formula; space group; system; functional; remark; result
Pd5InGe; P4/mmm, No. 123; lithium substituting for palladium (Li_Pd) (12-fold site), 1 in 20; LDA; -; density of states within about 0.4 eV of the Fermi level 0.310 states/eV per atom
Sc3VRu4; R-3m, No. 166; titanium substituting for vanadium (Ti_V), 1 in 4; HSE12s; -; density of states within about 0.4 eV of the Fermi level 0.430 states/eV per atom
Sr2CdPAs; Cmc21; -; BEEF-vdW; -; hole mass (harmonic mean over directions) 0.316 m_e
RhCu2Al4; Cmmm, No. 65; -; HSE12s; -; density of states within about 0.4 eV of the Fermi level 0.189 states/eV per atom
CoAlSi; F-43m, No. 216; iridium substituting for cobalt (Ir_Co), 1 in 8; HSE06; -; density of states within about 0.4 eV of the Fermi level 0.463 states/eV per atom
(001)-oriented BaTiO3 surface; C2/m, No. 12; 6.0 Å film; HSE06; -; surface energy 0.8 J/m2
SrGe2; Pnma; neutral Ge vacancy (site 1 of 3), 24-atom cell, Ge-rich; LDA; doubtful: it includes the strain energy of another functional's geometry; formation energy 1.5 eV
TaPtTe5; Cmcm; neutral Te-on-Pt antisite, 42-atom cell; r2SCAN+D3(BJ); doubtful; density of states within about 0.4 eV of the Fermi level 0.312 states/eV per atom
Fe2As2SbP; C2/m, No. 12; -; HSE06; doubtful: it includes the strain energy of another functional's geometry; energy of mixing from FeAsP and FeAsSb in the P2/m structure -16.86 meV/atom
K2MnCl4Br2; I4/mmm; -; r²SCAN; -; largest spin moment on one atom 3.116 μB
W4Mo4Cr; Fmmm, No. 69; -; GGA-PBEsol; -; "density of states within about 0.2 eV of the Fermi level 0.603 states/eV per atom; shear modulus (Hill average) 139.1 GPa; Young's modulus (Hill average) 360.9 GPa; Poisson's ratio (Hill average) 0.297; longitudinal speed of sound in a polycrystal 5.805 km/s; transverse speed of sound in a polycrystal 3.117 km/s"
Fe2GaSi; P4/mmm; -; r²SCAN; doubtful; spin polarisation near the Fermi level -17.78 %
Ca3Pd4Bi2; C2/m, No. 12; -; r2SCAN+SOC; -; volume 24 Å³/atom
MnCoNi6; C2/m, No. 12; neutral nickel vacancy defect (Vac_Ni) (next to 1 Co, 3 Mn and 8 Ni), 32-atom cell; r²SCAN; -; "density of states within about 0.4 eV of the Fermi level 0.840 states/eV per atom; spin polarisation near the Fermi level -63.16 %; net spin moment of the cell 38.75 μB; largest spin moment on one atom 3.712 μB"
Hf2Zr2VS10; C2/m, No. 12; gallium substituting for zirconium (Ga_Zr), 1 in 4; vdW-DF-cx; -; "net spin moment of the cell 1 μB; largest spin moment on one atom 0.827 μB"
Ti2TaW2N5; P3m1, No. 156; neutral tungsten on the titanium site (W_Ti) (site 2 of 2), 40-atom cell; r²SCAN; -; density of states within about 0.4 eV of the Fermi level 0.362 states/eV per atom
As2Se3; -; bromine substituting for selenium (Br_Se) (3-fold site) in a sheet, 1 in 27; GGA-PBEsol; doubtful; substitution energy -0.1 eV
(110)-oriented Ti2NbPd surface; P4/mmm, No. 123; 6.7 Å film; PET-OMat-S (machine-learned potential); -; surface energy 1.8 J/m2
(010)-oriented RbAgH2Br4 surface; I222, No. 23; 12.1 Å film; HSE06; -; "distance between the film's outermost nuclei 11.04 Å; shortest distance between two atoms 1.509 Å"
KNaHg2Br6; R-3, No. 148; neutral mercury vacancy defect (Vac_Hg), 40-atom cell; r²SCAN; -; "calculated widest gap near the Fermi level 2.490 eV; calculated gap between filled and empty levels 0.000 eV"
MoW3Pt4; Fmm2, No. 42; -; GGA-PBEsol; -; "density of states within about 0.4 eV of the Fermi level 0.630 states/eV per atom; energy of mixing from MoPt and WPt in the Pmma structure -2.776 meV/atom"
Hf2PdSi2; Immm, No. 71; arsenic substituting for silicon (As_Si), 1 in 16; BEEF-vdW; -; density of states within about 0.4 eV of the Fermi level 0.533 states/eV per atom
scheelite-type YVO4; I41/a, No. 88; neutral vanadium on the yttrium site, 24-atom cell, from the pure elements; optB86b-vdW; doubtful: it includes the strain energy of another functional's geometry; formation energy 6.1 eV
MoP; P3m1; Sb substituting for Mo, 1 in 18; HSE06; -; density of states within about 0.4 eV of the Fermi level 0.317 states/eV per atom
Ti3Ru4Al; I4/mmm, No. 139; -; r²SCAN; -; density of states within about 0.2 eV of the Fermi level 0.363 states/eV per atom
CaY2Te3; -; (010)-oriented slab, about 9 Å thick, with Mg for the outermost Ca; HSE06; -; work function 2.8 eV
Lu2GeTe; I-42d; -; OFR2; -; volume 35 Å³/atom
W9Mo2Si16; P1; far pair; r²SCAN; -; shortest distance between the two Mo atoms 3.340 Å
Zr2VSe6; R-3; sheet, 1 layer; HSE06+D3(BJ); -; largest spin moment on one atom 1.165 μB
WCrCo2; P4/mmm, No. 123; tantalum substituting for tungsten (Ta_W), 1 in 8; r2SCAN-L; doubtful: it includes the strain energy of another functional's geometry; substitution energy -0.3 eV
Ti2VTa3Ge3; Amm2, No. 38; -; LDA; -; calculated band gap 0.0 eV
PbI2; P3m1; sheet, 1 layer; r²SCAN; -; electron affinity 3.6 eV